Simulation summary

## SiF4 adsorbed on Si-terminated MnP-type RhSi(011) (axes b < a < c) precovered with 15.2 Si per nm², 1.58 nm² cell
optB88-vdW//rev-vdW-DF2 results
remark: the same calculation in rev-vdW-DF2 missed its lab check on clean surfaces
E_ads (negative if bound): -0.33 eV
change in adsorption energy relative to the clean surface (positive = weaker binding): -0.02 eV